crystal, symmetry, case, theory, remark, result, expt.
tetragonal Nb3MoC2N2, "P4/mmm, no. 123", -, r²SCAN, -, density ρ 8.218 g cm⁻³; average nearest-neighbor distance ⟨d_NN⟩ 2.202 angstrom; a-axis length 4.403 angstrom; c-axis lattice parameter 4.446 angstrom; mean Mo-site bond distance (CN = 6) 2.209 angstrom, -
orthorhombic Al2Ga2PSb3, "Pmm2, no. 25", -, r²SCAN, without LO-TO splitting, highest phonon wavenumber at q = 0 (without LO–TO splitting) 407 cm-1, -
Zr3S5Te, P3m1, at 1.5 GPa, rVV10, -, mean density of states in a window of roughly ±0.2 eV centred on E_F 0.241 states/eV per atom, -
orthorhombic TiTaC, "Pmmn, no. 59", -, GGA-PBEsol, -, mean density of states in a window of roughly ±0.2 eV centred on E_F 0.590 states/eV per atom; Hill shear modulus 75.97 GPa; VRH-averaged elastic modulus E 203.3 GPa; direction-averaged Drude plasma frequency 4.249 eV; direction-averaged ρλ 11.19 10⁻¹⁶ Ω m²; isotropic Poisson ratio (VRH) 0.338, -
orthorhombic ZnAgMg, "Imma, no. 74", -, GGA-PBEsol, without LO-TO splitting, highest phonon wavenumber at q = 0 (without LO–TO splitting) 275 cm-1, -
tetragonal Ag2PdHf3, "P4/mmm, no. 123", -, GGA-PBEsol, without LO-TO splitting, highest phonon wavenumber at q = 0 (without LO–TO splitting) 136 cm-1, -
tetragonal CuCs5O2Te, "P4/mmm, no. 123", -, LDA+U, -, calculated lowest direct bandgap 0.975 eV, -
wurtzite CdSe, "P63mc, no. 186", 4 GPa, r2SCAN+D4, -, calculated energy band gap 1.3 eV, "CdSe (hexagonal, P63mc) at ambient pressure: band gap 1.7 eV"
monoclinic RbCl2, "C2/m, no. 12", fixed CsCl2 cell, r²SCAN, -, calculated lowest direct bandgap 3.060 eV, -
trigonal Al2PdPt3Y2, "P3m1, no. 156", -, AM05, -, mean density of states in a window of roughly ±0.2 eV centred on E_F 0.531 states/eV per atom, -
trigonal AlIn3As2Sb2, "P3m1, no. 156", -, HSE12+SOC, doubtful: the gap is so narrow that the bands may be crossed or inverted, calculated lowest direct bandgap 0.115 eV, -
tetragonal Zr3GeO8, "I-42m, no. 121", under +1.5% shear between [001] and [110], r²SCAN, without LO-TO splitting, highest phonon wavenumber at q = 0 (without LO–TO splitting) 764 cm-1, -
monoclinic HgCdMn2S3Se, "Pm, no. 6", fixed Zn2CdHgS3Se cell, MACE-MPA-0 (machine-learned potential), without LO-TO splitting, highest phonon wavenumber at q = 0 (without LO–TO splitting) 299 cm-1, -
tetragonal ordered In0.25Al0.75As, "I-42m, no. 121", -, DFT-LDA, -, volume 23 Å³/atom, -
orthorhombic Mn2LaGe2N, "Cmmm, no. 65", -1% equibiaxial strain in (001), GGA-PBEsol, -, a-axis length 5.590 angstrom; b lattice parameter 5.599 angstrom; c-axis lattice parameter 5.556 angstrom; density ρ 7.793 g cm⁻³; average nearest-neighbor distance ⟨d_NN⟩ 2.283 angstrom; shortest La–neighbor distance in the first coordination shell 2.778 angstrom, -
hexagonal AuCaAs, "P-6m2, no. 187", uniaxial [1-100] strain of +3%, HSE, without LO-TO splitting, highest phonon wavenumber at q = 0 (without LO–TO splitting) 179 cm-1, -